{"compound": "Cs4ThSe4", "space_group": "C2/m", "method": "r²SCAN+rVV10", "energy above the hull (EAH) [meV per atom]": 54, "crystal binding energy relative to isolated atoms [eV atom⁻¹]": 3.85, "calculated density [g/cm3]": 5.15, "ΔHf (incl. SOC) [eV atom⁻¹]": -1.600}